| Compound | Space group | Functional | Result |
|---|---|---|---|
| Fe<sub>2</sub>ZrSiC | Cmcm, no. 63 | r2SCAN | net spin moment 0.00 μ_B/atom |
| In<sub>2</sub>ZnPd<sub>2</sub> | P-3m1, no. 164 | r2SCAN | ⟨q<sub>Bader</sub>⟩(Pd) -0.70 e; ⟨q<sub>Bader</sub>⟩(Zn) 0.41 e; ⟨q<sub>Bader</sub>⟩(In) 0.50 e |